Simulation summary

[DFT (r2SCAN)] amorphous phase of In-Ga-Zn-O with 1:2:1 cation stoichiometry, 9 O atoms (those within 4 Å of the defect) at interstitial H (charge -1; as H on metal; nearest metals Ga at 1.6 Å, Zn at 2.6 Å, Ga at 2.8 Å, Zn at 2.9 Å and In at 3.0 Å) (remark: not checked against measurements; a learned potential made the glass; usually not the lowest form at this charge; includes a lasting rearrangement of the glass; without the cell's charged background, about 0.2 eV higher per unit of positive charge): average initial-state O 1s BE shift vs. the same atoms in the defect-free cell = -0.13 eV